- tetragonal SnAlGa5 (P4/mmm), Pb substituting for Sn, 1 out of 4: GGA-PBEsol ΔE_sub 0.17 eV
- tetragonal PdHf2Ge2 (P4/mbm): r²SCAN V/N 17.4 Å³ per atom
- trigonal SnInSb (P3m1), Ga substituting for Sn, Ga doping level: 16.7%: r²SCAN lattice parameter a 4.328 Å, lattice parameter c 5.381 Å, ⟨d⟩ from the doped site to its 6 NNs 2.936 Å, per-atom volume change ΔV/V0 -1.514 %
- monoclinic Ga2CuSc2 (C2/m), neutral antisite Cu on the Sc sublattice (10-fold site), supercell size: 30 atoms, reference: pure elements: HSE (remark: doubtful: it includes the strain energy of another functional's geometry) ΔEf 1.81 eV